{"formula": "SiO₂ α-quartz (0001) with 9.7 Q2 silanols per nm², subsequently modified by adding 0.7 HF per nm²", "case": "recoil ejection of SiF(OH) from the surface, COM kick to SiF(OH) along the outward normal, 2 Si-O bonds to slab, group's Si at depth 3.17 Å from topmost atom, A_cell = 1.44 nm², T = 0 K", "xc": "r2SCAN molecular dynamics", "remark": "not checked against measurements; may be off, as the trajectory didn't conserve energy well", "outward E_kin of SiFO(OH) after escape (estimate for 18.82 eV recoil) [eV]": 0.58}